1. In6Ga2N [Fm-3m, No. 225], in the Sc6Ga2N lattice: mTASK (remark: doubtful) density of states within about 0.2 eV of the Fermi level 0.242 states/eV per atom
2. ZrMn2Pd9 [P4/mmm, No. 123]: PET-OMat-S (machine-learned potential) (remark: without LO-TO splitting) highest zone-center phonon frequency 200 cm⁻¹
3. Mg3Cd3S4Se2 [P3m1]: PET-OMAD-S (machine-learned potential) (remark: without LO-TO splitting) highest zone-center phonon frequency 361 cm⁻¹
4. TiMo4 [C2/m, No. 12]: PBEsol volume 15.3 Å³ per atom